Calculated properties

the gas-phase dissociative electron attachment e⁻ + MoO(NMe2) → Mo(NMe2)⁻ + O was studied in PBE0-D3(BJ)//ωB97X-D3(BJ) (remark: not checked against measurements), where its thermochemical threshold at 0 K equals 6.04 eV.

Within PBE0-D3(BJ)//ωB97X-D3(BJ), the gas-phase dissociative electron attachment e⁻ + Sc(SiH3)Cl2 → Sc(SiH3)Cl + Cl⁻ (remark: not checked against measurements) is found to have a thermochemical threshold at 0 K of 1.68 eV.

the polar dissociation of an isolated PHCl2 molecule to PCl2⁺ and H⁻ by electron impact was studied in ωB97M-V//ωB97X-D3(BJ) (remark: not checked against measurements), where its thermochemical threshold at 0 K equals 10.80 eV.

Within CCSD(T)//ωB97X-D3(BJ), the gas-phase electron-impact dissociative ionization e + Os(OH)3 → Os(OH)2⁺ + OH + 2e (remark: not checked against measurements; includes a large, rough spin-orbit shift; a ground state's spin is unsure) is found to have a thermochemical threshold at 0 K of 11.51 eV.